[PET-OMAD-S (machine-learned potential)] orthorhombic ordered Ga0.25Al0.75P0.75Sb0.25 in Pmm2 (remark: without LO-TO splitting): highest zone-center phonon = 427 cm⁻¹
[PET-OMAD-S (machine-learned potential)] trigonal Sn2BO3Br in P321 (remark: without LO-TO splitting): highest zone-center phonon = 1183 cm⁻¹
[HISS] ReNi2 in Cmcm: density of states within about 0.2 eV of the Fermi level = 0.339 states/eV per atom
[r2SCAN] trigonal Ru2NiAl3 intermetallic in P-3m1, biaxial ε∥ = +3%, (0001) plane (remark: without LO-TO splitting): highest zone-center phonon = 375 cm⁻¹
[HSE06] tetragonal CdZn2STe2 in I-4m2: lowest optical phonon at the zone centre (negative if imaginary) = 41.49 cm⁻¹
[r2SCAN+SOC] hexagonal RbZn5 intermetallic in P6/mmm: formation energy = 0.10 eV per atom
[r2SCAN] tetragonal hafnium germanate (HfGeO4) in I-4m2: calculated smallest direct gap = 4.070 eV
[r2SCAN] ScSnO2 in R-3m: calculated band gap = 0.00 eV
[EV93] monoclinic Ca4Cl5F3 in Pm: mean electronic relative permittivity = 2.833, long-wavelength refractive index (mean over directions) = 1.683
[r2SCAN] rhombohedral In3Al2N3As2 in R3m, at 1.5 gigapascals: volume = 17.7 Å³ per atom
[PBEsol] Ca3BeN2O in P4/mmm: calculated band gap = 1.26 eV
[LDA] orthorhombic tantalum monoboride (TaB) in Cmcm, +4.5% [100]/[010] shear strain: density of states within about 0.2 eV of the Fermi level = 0.212 states/eV per atom, mean Fermi velocity = 6.513 10⁵ m/s
[r2SCAN] tetragonal yttrium palladium silicide YPd5Si in P4/mmm: volume = 16.3 Å³ per atom
[PBEsol] cubic Laves phase TiCr2: lowest optical phonon at the zone centre (negative if imaginary) = 235.2 cm⁻¹
[MS2] orthorhombic MgInIBrCl in Pmmm: calculated band gap = 2.37 eV
[r2SCAN+rVV10] cubic diamond (carbon): lattice constant a = 3.561 Å, density = 3.534 g/cm³, mean distance to the nearest neighbour = 1.542 Å, shortest distance from C to another atom = 1.542 Å; vs lab value: a = 3.567 Å (diamond, 300 K), density = 3.52 g/cm³ (diamond, natural)
[PBEsol] hexagonal Zr3Cu4Ga2 intermetallic in P-62m: density of states within about 0.2 eV of the Fermi level = 0.598 states/eV per atom, shear modulus (Hill average) = 56.02 GPa, Young's modulus (Hill average) = 148.3 GPa, elastic constant C11 = 208.9 GPa, elastic constant C12 = 73.97 GPa, elastic constant C13 = 132.7 GPa
[LDA] tetragonal cobalt nickel gallium germanide CoNiGa2Ge2 in P-4m2: density of states within about 0.4 eV of the Fermi level = 0.585 states/eV per atom
[r2SCAN] triclinic Cu2ZnGeTe2Se2 in P1: lowest optical phonon at the zone centre (negative if imaginary) = 60.10 cm⁻¹
[rVV10] hexagonal Mg4IrCuSn2 intermetallic in P-6m2: volume = 20.0 Å³ per atom
[SevenNet-l3i5 (machine-learned potential)] tetragonal TiAg2 intermetallic in P4/nmm (remark: without LO-TO splitting): highest zone-center phonon = 289 cm⁻¹
[r2SCAN] cubic Cu4SnBi intermetallic in F-43m: volume = 16.2 Å³ per atom
[HISS] Sr2Bi2O2Te3 in C2/m (remark: doubtful): electron effective mass = 0.31 electron masses
[HISS] cubic Li2PtSn intermetallic in F-43m (remark: without LO-TO splitting): highest zone-center phonon = 395 cm⁻¹